First-principles data

Crystal, System, Method, Remark, "Segregation energy at the most stable site, relative to the most stable site in bulk Mo (negative = bound) [eV]"
scandium at a Σ19 [1-10](116) symmetrical tilt grain boundary in body-centered cubic molybdenum, GB solute coverage = 1.63 atoms nm⁻², DFT-r2SCAN, this method missed its lab check, -1.27